We ran binary-encounter-Bethe (BEB) theory on Hartree-Fock orbitals with an ωB97M-V threshold on gaseous SeH(SiMe3) (name: hydrido(trimethylsilyl)selenium) (remark: not checked against measurements) and found that its total electron-impact ionization cross section at 10 eV is 0.327 Å², its total electron-impact ionization cross section at 12 eV is 1.01 Å², its total electron-impact ionization cross section at 15 eV is 2.74 Å², its total electron-impact ionization cross section at 20 eV is 6.75 Å², its total electron-impact ionization cross section at 30 eV is 12.1 Å² and its total electron-impact ionization cross section at 50 eV is 16.0 Å². When an oxygen–aluminum defect pair (Oᵢ–Al_Ga) in beta-gallium oxide in C2/m, No. 12 (charge -1, spin 1/2, on the Ga site with 6 O at a mean 2.00 Å, about C1 symmetry, nucleus: Ga with 6 O at 1.93 to 2.19 Å, 2.49 Å from the atom with the most spin) is calculated with DD-PBE0 on HSE06 geometries (remark: this charge is never the stable one; the isotropic part lacks core polarization), the isotropic ⁶⁹Ga hyperfine coupling a is -39.0 MHz and the axial ⁶⁹Ga hyperfine coupling b (A∥ = a + 2b) is -1.14 MHz. We ran r²SCAN ΔSCF on r²SCAN+rVV10 geometries on a C atom (bonded to H and 2 O) of intact adsorbed HCOOH on amorphous HfO₂ surface with OH at an areal density of 6.7 nm⁻² (areal coverage of 0.84 per square nanometer) (remark: not checked against measurements; one small patch, and a learned potential made the glass; at best metastable, as a reacted form is lower) and found that its initial-state part of the C 1s shift (relative to C bonded to H and 2 O in gaseous HCOOH) is 0.34 eV. When the 8-formula-unit CaTiO₃ perovskite supercell with 5 Sn substituted for Ti (one quasirandom arrangement, vanishing stress tensor, sp. gr. P1, pseudocubic directions labeled so that a ≤ b ≤ c) is calculated with LDA (remark: not checked against measurements), the lattice constant a is 3.847 Å, the lattice constant b is 3.866 Å, the lattice constant c is 3.866 Å, the volume per formula unit is 57.48 Å³, the mean bond angle at the anions that join octahedra is 147.7 degrees and the largest deviation of a cell angle from 90° is 1.8 degrees. When the mean spectrum of 32 random O atoms in In-Ga-Zn oxide (amorphous, 3:1:1 metal atomic ratio) (defects: none, broadening: 1 eV, energy calibration: ZnO peak (expt.)) is calculated with LAK with a full core hole on r²SCAN geometries (remark: such values missed their lab check; a learned potential made the glass), the onset of the O K-edge absorption (where the cross-section reaches 0.25 Mb) is 531.68 eV, the centroid of the O K-edge absorption (over 528 to 548 eV) is 538.37 eV, the peak energy of the O K-edge absorption (1st of 2 peaks) is 533.7 eV and the peak energy of the O K-edge absorption (2nd of 2 peaks) is 537.5 eV. We ran r²SCAN on the Σ43 (335)[1-10] symmetric tilt grain boundary in diamond-cubic Si (remark: may depend on the cell's size) and found that its radius of the largest interstitial hole, to the nearest nucleus is 2.80 Å. When an O atom (bonded to 3 In and 1 Ga; 3.60 Å from the defect) at interstitial H (charge -1; as a hydroxyl; nearest metals Ga at 2.4 Å, Zn at 2.7 Å, In at 2.7 Å, Ga at 2.9 Å and Ga at 3.0 Å) in amorphous form of InGaZnO₄ is calculated with r²SCAN (remark: not checked against measurements; a learned potential made the glass; metals trap two of the electrons, and in HSE06 such forms are almost never as stable as charge +1; includes a lasting rearrangement of the glass; without the cell's charged background, about 0.2 eV higher per unit of positive charge; with the core hole its sign may differ), the initial-state O 1s binding-energy shift (relative to its element's mean in the defect-free film) is 0.12 eV and the initial-state O 1s binding-energy shift (relative to the same atom without the defect) is -0.07 eV. When niobium monosulfide (NbS) in P6̄m2, No. 187 (at the r2SCAN equilibrium geometry) is calculated with r²SCAN, the product ρλ of resistivity and mean free path (constant mean free path, along a) is 9.73 ×10⁻¹⁶ Ω m², the product ρλ of resistivity and mean free path (constant mean free path, along c) is 6.31 ×10⁻¹⁶ Ω m² and the product ρλ of resistivity and mean free path (constant mean free path, from the conductivity's mean over directions) is 8.24 ×10⁻¹⁶ Ω m². We ran rev-vdW-DF2 on the reaction Al(CH3)3Br* → Al(CH3)3* + Br* on Al-terminated Al3Ti(110) (remark: this method puts whole depositions too far uphill) and found that its reaction energy (each species adsorbed separately) is -0.31 eV. We ran r²SCAN+rVV10 on the reaction O-H* + Ta(NMe2)5 → O-Ta(NMe2)4* + HNMe2 (Ta(NMe2)5 = pentakis(dimethylamido)tantalum) at a full inhibitor layer of acetic acid (bound by AcOH + OH* → C2H3O2* + H2O; 3.4 per nm²), less one molecule per cell, on a-SiO₂ slab with 4.1 surface OH per nm² (simulation cell cross-section 1.45 nm²) (remark: not checked against measurements; from a constrained structure, not a true saddle; one patch of a glass that a learned potential made; the slab has a lower form) and found that its transition-state energy (relative to the separated reactants) is -0.53 eV, its activation barrier (from the adsorbed state) is 0.28 eV and its shift of the transition-state energy by the inhibitor (inhibited less uninhibited surface, each at its best site) is 0.69 eV. We ran CCSD(T)//ωB97X-D3(BJ) on the gas-phase dissociative ionization e⁻ + SiH3(dmae) → SiH2(dmae)⁺ + H + 2 e⁻ (dmae: 2-dimethylaminoethoxo) (remark: not checked against measurements) and found that its thermochemical threshold energy at 0 K is 8.19 eV. We ran r²SCAN+rVV10//rev-vdW-DF2 on the reaction MoO(CH3)F3* + H* → MoOF3* + CH4* on Mo(110) (remark: the same calculation in rev-vdW-DF2 missed its lab check; only an estimate, as no saddle converged) and found that its activation barrier from the separately adsorbed reactants is 1.34 eV. When a nonpolar o-phase (Pbcn) ZrO₂ (011) film with 8 layers of metal ions and vacuum on both sides (indexed with a = 5.0 Å, b = 5.6 Å, c = 5.2 Å, no adsorbates) is calculated with r²SCAN+rVV10 (remark: not checked against measurements; the Pbcn crystal isn't quite a minimum; the film left that phase as it relaxed, and what it became depends on the search), the effective coordination number in cation layer 1 (counted from the surface, mean of both faces) is 4.7, the effective coordination number in cation layer 2 (counted from the surface, mean of both faces) is 5.6, the effective coordination number in cation layer 3 (counted from the surface, mean of both faces) is 6.3 and the effective coordination number in cation layer 4 (counted from the surface, mean of both faces) is 6.1. When one CO molecule in amorphous silicon oxycarbide with 9% C and no H (modelled as Si42C10O64) (at one cell's lowest site, centred 3.19 Å from the nearest atom of the undisturbed glass, closest contact C to O 3.03 Å) is calculated with r²SCAN+rVV10 (remark: not checked against measurements; the glass is a bond-switching model; for the intact gas, which may also react with the glass), the solution energy (from the free gas, negative if bound) is -0.35 eV and the zero-point correction to the solution energy is 0.03 eV. We ran PBE0-D3(BJ)/SMD//B3LYP-D4 with 12 explicit outer waters on the reaction [NbF₅(OH)]⁻(aq) ⇌ [NbOF₅]²⁻(aq) + H⁺(aq) (remark: the same calculation in ωB97M-V/SMD missed its lab check; the method's mean absolute error on like measurements is 2.2 log units) and found that its pKa at 25 °C is 0.5. We ran RPBE//r²SCAN+rVV10 on the reaction Hf(C2H5)3* + F* + C2H6(g) → Hf(C2H5)4* + HF(g) at a top Hf atom (originally bonded to 6 F) on HfF4(100) (1.52 nm² cell) (remark: not checked against measurements) and found that its reaction energy of the ligand's uptake is 3.09 eV. When an extra Cu atom in amorphous InGaZnO4 (charge +2, mean over cells) is calculated with r²SCAN (remark: a learned potential made the glass), the Bader charge of Cu (at the start of migration) is 1.14 e, the net spin moment (at the start of migration) is 1 μB, the distance from Cu to its nearest atom (at the start of migration) is 1.89 Å and the strain energy of the glass (at the start of migration) is 2.45 eV. We ran rev-vdW-DF2//r²SCAN+rVV10 on bis(cyclopentadienyl)ruthenium adsorbed on amorphous Ta2O5 with 4.7 OH per nm² (1.27 nm² cell) (remark: not checked against measurements; one patch of a glass that a learned potential made; the slab has a lower form) and found that its molecular adsorption energy (negative if bound) is -0.96 eV. When N_O in amorphous In-Ga-Zn-O (In:Ga:Zn = 3:2:1) (host O site with Ga/In/In/Zn neighbours originally at 1.91/2.17/2.21/2.24 Å, EF at CB minimum, w.r.t. ½N₂ and ½O₂) is calculated with r²SCAN (remark: a learned potential made the glass; not checked against measurements, and a related check on crystals missed; a single hole may be bound too weakly; one site in one model), the formation energy (charge 0) is 4.67 eV. When PH₃ adsorbed on the Al/Co-terminated CoAl(110) surface is calculated with optB88-vdW//rev-vdW-DF2 (remark: the same calculation in rev-vdW-DF2 missed its lab check on binding energies), the harmonic free energy of adsorption at 10 Pa (200 °C) is -0.44 eV, the harmonic free energy of adsorption at 10 Pa (300 °C) is -0.22 eV and the harmonic free energy of adsorption at 10 Pa (400 °C) is 0.01 eV. We ran LDA on a parallel bilayer of PtS2 midway between AbC AbC and AbC BcA stacking (atomic planes listed from the bottom, A/B/C for anions and a/b/c for cations) (remark: not checked against measurements) and found that its energy relative to AbC AbC stacking is 100.80 meV per unit cell and its interlayer spacing between the facing atomic planes is 2.847 Å. We ran HSE06 on Pca2_1 HfO₂ with 12.5 cat.% Y filling consecutive cation layers one by one along the a axis and compensating V_O on 3.12% of O sites (Hf₂₈Y₄O₆₂ cell at its equilibrium lattice parameters) (remark: not checked against measurements) and found that its mean optical permittivity is 4.29. We ran RPBE on rescaled r²SCAN geometries on a free-standing 2.3 nm thick (111) film of Al in Fm-3m (10 atomic layers, 300 K, current along [10-1]) (remark: not checked against measurements) and found that its ballistic conductance per width is 33.6 G₀/nm, its ballistic conductance per cross-sectional area is 1.11 ×10¹⁵ S/m², its ratio to the bulk's ballistic conductance per area is 0.769 and its ratio to the bulk's conductivity (at the same constant relaxation time) is 0.645. When a surface Si atom (bonded to 4 Ni and Si, and to Cl of the adsorbate; level with the adsorbate-free surface's top heavy atom) beside intact adsorbed AlMe2Cl on bare NiSi (010) substrate (Pnma axes, b < a, c) (areal coverage of 0.89 per square nanometer) is calculated with r²SCAN ΔSCF on r²SCAN+rVV10 geometries (remark: its lab check passed, but had no case like this; the thin slab distorts; the surface is metastable, as it has a lower form; at best metastable, as a reacted form is lower), the core-level Si 2p3/2 binding energy (from the Fermi level, calibrated to one measured line) is 100.22 eV, the core-level Si 2p3/2 binding-energy shift (relative to the substrate's own line) is 0.65 eV, the initial-state part of the Si 2p3/2 shift (relative to the substrate's own line) is 0.58 eV and the final-state (screening) part of the Si 2p3/2 shift (relative to the substrate's own line) is 0.07 eV.